Computed values

Crystal, Symmetry, Method, Result
monoclinic Ca8RhBi2, C2/m, r²SCAN, mean Bader charge (Ca) 1.11 e; mean Bader charge (Rh) -4.09 e; mean Bader charge (Bi) -2.38 e
La4Ni5Cu2, P2/m, r²SCAN, volume 19.7 Å³ per atom
rhombohedral Sc2SbSe, R-3m, r²SCAN, reflectance (450 nm) 37 %; reflectance (550 nm) 33 %; reflectance (633 nm) 33 %; reflectance (650 nm) 34 %
monoclinic Na2CuF6, P2_1/c, r²SCAN, hole mass (along b) 15 m_e; hole mass (along a) 16 m_e
orthorhombic Ba2Cu2Ga, Immm, r²SCAN, unscreened plasma energy of free electrons 3.27 eV; least unscreened plasma energy over polarisations 2.51 eV; lowest plasmon 9.03 eV; plasmonic quality −ε1/ε2 at 633 nm 0.27; sunlight absorbed by an opaque piece 44 %; daylight through a 10 nm film 36 %
monoclinic Zr8Co2C, C2/m, r²SCAN, resistivity times mean free path along worst axis 35.1 ×10⁻¹⁶ Ω m²
monoclinic Sr2Ca2Mn3FeO12, Pm, r2SCAN+U, states at the Fermi level 0.058 per eV per atom
triclinic C32H26N2O2S4, P-1, r2SCAN+rVV10, bulk modulus 12 GPa
monoclinic Rb2PbSi2O7, C2/c, r²SCAN, distance to the next valence band 0.00 eV
monoclinic Tl2AgVCl6, C2/m, r2SCAN+U+rVV10, energy above hull 20 meV/atom; density 4.90 g/cm³; formation energy with spin-orbit coupling -1.155 eV/atom
cubic Ag9GaSe6, P2_13, r²SCAN, "electrons per atom (filled shells, Ag 4d) 9.8; band centre from the valence band top (filled shells, Ag 4d) -3.68 eV; electrons per atom (filled shells, Ga 4s) 1.0; band centre from the valence band top (filled shells, Ga 4s) -7.55 eV; electrons per atom (filled shells, Ga 4p) 1.8; electrons per atom (filled shells, Se 4p) 4.8"
rhombohedral MnIn4SnSe8, R3m, r2SCAN+rVV10, mean Bader basin volume (Mn) 12.4 Å³; mean Bader basin volume (In) 18.2 Å³; mean Bader basin volume (Sn) 23.1 Å³; mean Bader basin volume (Se) 31.8 Å³
K4V(CN)6, P21/c, r²SCAN, mean Bader basin volume (K) 21.5 Å³; mean Bader basin volume (V) 9.1 Å³; mean Bader basin volume (C) 13.6 Å³; mean Bader basin volume (N) 23.9 Å³
rhombohedral Cu3ZnCr8Se16, R3m, r²SCAN, "electrons per atom (filled shells, Cu 3d) 9.7; band centre from the Fermi level (filled shells, Cu 3d) -2.19 eV; electrons per atom (filled shells, Zn 3d) 10; band centre from the Fermi level (filled shells, Zn 3d) -7.15 eV; electrons per atom (filled shells, Cr 3d) 4.7; band centre from the Fermi level (filled shells, Cr 3d) -2.14 eV"
Cs2PtCl4F2, I4/mmm, r2SCAN+rVV10, electron density of states mass 2.4 m_e; effective density of conduction states at 300 K 9.4e+19 per cm³; distance to the next conduction band 0.90 eV; hole mass 3.0 m_e; hole density of states mass 5.9 m_e; effective density of valence states at 300 K 3.6e+20 per cm³
HfVSe4, C2/m, HSE06, calculated band gap 0.00 eV